First-principles data

| crystal | symmetry | system | theory | isotropic ¹⁴N hfcc [MHz] | nitrogen-14 anisotropic hyperfine parameter (A∥ − a)/2 [MHz] | C_Q(¹⁴N) [MHz] | asymmetry parameter of the electric-field-gradient (EFG) tensor | atomic spin population (Voronoi partitioning) [electrons] | local s-channel spin population (PAW-sphere projection) [electrons] |
|---|---|---|---|---|---|---|---|---|---|
| wurtzite AlN | P63mc | Hf on Al's site next to Mg on Al's site, charge +1, spin 1/2, about Cs symmetry, nucleus: N with 4 Al at 1.89 to 1.90 Å, 2.89 Å from the atom with the most spin | HSE | 2.60 | 3.48 | 0.43 | 0.07 | 0.062 | 0.002 |